Simulation summary

SnZrBa2O6 (#123); rigid-ion Morse (force field); G_VRH: 99.10 GPa; Hill Young's modulus E_H: 248.2 GPa; elastic stiffness c11: 324.9 GPa; elastic stiffness c12: 88.79 GPa; elastic stiffness c13: 90.37 GPa; elastic stiffness c33: 315.0 GPa
Be2SnCdTe4 (#5); PET-MAD-S 1.6 (machine-learned potential); G_VRH: 14.77 GPa; Hill Young's modulus E_H: 38.71 GPa; isotropic Poisson ratio (VRH): 0.311; polycrystalline P-wave velocity: 3.142 km/s; aggregate shear-wave velocity V_S: 1.647 km/s; Debye characteristic temperature from elastic data: 178.6 K
KFeTa2O6 (Fm-3m); MACE-MPA-0 (machine-learned potential) (remark: not the ground state); G_VRH: 92.42 GPa; Hill Young's modulus E_H: 238.0 GPa; elastic stiffness c11: 377.9 GPa; elastic stiffness c12: 91.39 GPa; elastic stiffness c44: 68.40 GPa; isotropic Poisson ratio (VRH): 0.288
Mo3V4 (#139); PET-OMAD-S (machine-learned potential); G_VRH: 45.90 GPa; Hill Young's modulus E_H: 128.1 GPa; elastic stiffness c11: 324.2 GPa; elastic stiffness c12: 144.5 GPa; elastic stiffness c13: 145.3 GPa; elastic stiffness c33: 322.5 GPa
SrGeTe2 (#123); PET-OMAD-S (machine-learned potential); G_VRH: 20.98 GPa; Hill Young's modulus E_H: 52.76 GPa; elastic stiffness c11: 66.21 GPa; elastic stiffness c12: 37.79 GPa; elastic stiffness c13: 4.11 GPa; elastic stiffness c33: 101.8 GPa
Ba2SbBr (R-3m); r2SCAN; G_VRH: 13.11 GPa; Hill Young's modulus E_H: 32.87 GPa; elastic stiffness c11: 44.99 GPa; elastic stiffness c12: 15.05 GPa; elastic stiffness c13: 15.51 GPa
ScTe4 (#124); PBEsol; G_VRH: 20.41 GPa; Hill Young's modulus E_H: 50.03 GPa; elastic stiffness c11: 82.59 GPa; elastic stiffness c12: 28.38 GPa; elastic stiffness c13: 6.91 GPa; elastic stiffness c33: 44.46 GPa
GaInAl2Se2S2 (#1); PET-OMat-S+D3(BJ) (machine-learned potential) (remark: doubtful: it relaxed to a cell whose proportions differ from the given one's by over 8%); G_VRH: 14.02 GPa; Hill Young's modulus E_H: 34.75 GPa; highest Γ-point phonon frequency of the simulation cell: 420.0 cm-1; E − E(Cm order, 0% unlike pairs): -4.388 meV/atom; isotropic Poisson ratio (VRH): 0.239
CdAgAsS4 (#82); PET-OMat-S+D3(BJ) (machine-learned potential); G_VRH: 8.68 GPa; Hill Young's modulus E_H: 23.62 GPa; elastic stiffness c11: 34.66 GPa; elastic stiffness c12: 19.89 GPa; elastic stiffness c13: 28.00 GPa; elastic stiffness c33: 38.81 GPa
Pd2TiMg (#65); PET-MAD-S 1.6 (machine-learned potential); G_VRH: 36.22 GPa; Hill Young's modulus E_H: 97.71 GPa; isotropic Poisson ratio (VRH): 0.349; polycrystalline P-wave velocity: 4.585 km/s; aggregate shear-wave velocity V_S: 2.210 km/s; Debye characteristic temperature from elastic data: 293.8 K
Ti4C2TeSe (#187), in the Zr4C2TeSe lattice; r2SCAN; G_VRH: 47.97 GPa; Hill Young's modulus E_H: 109.4 GPa; elastic stiffness c11: 149.6 GPa; elastic stiffness c12: 37.18 GPa; elastic stiffness c13: 2.15 GPa; elastic stiffness c33: 95.72 GPa
GaLiSe2 (#115); SevenNet-0 (machine-learned potential); G_VRH: 15.69 GPa; Hill Young's modulus E_H: 40.77 GPa; elastic stiffness c11: 68.31 GPa; elastic stiffness c12: 12.54 GPa; elastic stiffness c13: 24.43 GPa; elastic stiffness c33: 46.70 GPa